monoclinic AsGa$_{2}$In$_{2}$Sb$_{3}$ [Cm] | PBEsol | smallest first-neighbour distance of gallium 2.474 Å | largest Ga–ligand distance in the first coordination shell 2.674 Å
monoclinic AlGaMg$_{2}$O$_{8}$Sc$_{2}$ [Pm] | LDA | smallest first-neighbour distance of gallium 1.896 Å | largest Ga–ligand distance in the first coordination shell 1.926 Å
Ga4B3P7 [Cm] | PBE | smallest first-neighbour distance of gallium 2.287 Å | largest Ga–ligand distance in the first coordination shell 2.395 Å
monoclinic GaMg$_{10}$Tl [C2] | PBE | smallest first-neighbour distance of gallium 3.049 Å | largest Ga–ligand distance in the first coordination shell 3.196 Å
GaAlP2 [Cm] | PBE | smallest first-neighbour distance of gallium 2.382 Å | largest Ga–ligand distance in the first coordination shell 2.395 Å
monoclinic Ga$_{8}$SSe$_{7}$ [Cm] | PBE+D3(BJ) | smallest first-neighbour distance of gallium 2.381 Å | largest Ga–ligand distance in the first coordination shell 2.488 Å
monoclinic CuGaSSe [Cc], pressure: 8 GPa | PBEsol (remark: doubtful) | smallest first-neighbour distance of gallium 2.247 Å
monoclinic Al$_{3}$Ga$_{2}$InP$_{6}$ [Pm] | PBEsol | smallest first-neighbour distance of gallium 2.352 Å | largest Ga–ligand distance in the first coordination shell 2.377 Å